CdCl$_{2}$ (space group R$\bar{3}$m) / r2SCAN meta-GGA (remark: the highest of several in any direction) / ν$_{LO}$(Γ) 234 cm-1
pyrope (Mg$_{3}$Al$_{2}$Si$_{3}$O$_{12}$) / DFT (PBE) (remark: the highest of several) / ν$_{LO}$(Γ) 1007 cm-1